Relaxed structures from a DFT study of a free-standing (001) film of 6 cation layers cut from tetragonal (P42/nmc) Hf0.5Zr0.5O2; indexed on a 3.6 × 3.6 × 5.2 Å cell, Hf and Zr in alternate planes, with 2 × (O replaced by NH) on each face per 26 Å² cell

They can include metastable forms, forms that only their symmetry keeps from distorting, and reference structures, such as a clean host or a free molecule. Many lattices were held, and may come from another functional. Learned potentials proposed many of the starting structures, and made any amorphous part.

A film (4 H, 6 Hf, 4 N, 20 O and 6 Zr atoms), relaxed in r2SCAN+rVV10:
40
Lattice="5.0628 0 0 0 5.0632 0 0 0 31.3" pbc="T T F"
H 3.512 3.336 6.997
H 4.54 4.554 7.32
N 3.911 3.878 7.764
O 1.094 1.223 8.106
Zr 2.446 0.024 9.051
Hf 0.073 2.52 9.267
O 3.449 1.557 9.765
N 1.304 3.893 10.138
O 3.857 3.921 10.535
O 0.912 1.434 10.851
Zr 2.585 2.621 11.523
Hf 0.081 4.904 11.822
O 3.379 0.908 12.36
O 1.323 3.578 12.877
O 3.876 3.6 13.142
O 0.841 0.935 13.531
Zr 2.624 4.996 14.137
Hf 0.105 2.594 14.464
O 3.41 1.572 15.026
O 1.359 3.955 15.481
O 3.907 3.946 15.781
O 0.891 1.544 16.149
Zr 2.639 2.58 16.788
Hf 0.133 4.968 17.077
O 3.498 0.972 17.704
O 1.366 3.626 18.077
O 3.909 3.627 18.449
O 1.004 1.004 18.731
Zr 2.652 5.004 19.45
Hf 0.145 2.578 19.682
O 3.772 1.306 20.464
O 1.331 3.932 20.637
O 3.878 3.82 21.126
O 1.199 1.472 21.3
Hf 0.025 0.075 22.11
Zr 2.553 2.651 22.194
N 3.794 1.29 23.225
N 1.269 3.932 23.283
H 3.757 1.234 24.243
H 1.262 3.95 24.303
